compound	symmetry	system	theory	strain energy [meV atom⁻¹]	applied uniaxial stress (σ > 0 for tension) [GPa]
Ga3PAs2	P3m1	uniaxial strain ε = +1.5% along [0001]	MACE-MPA-0+D3(BJ) (machine-learned potential)	1.933	1.880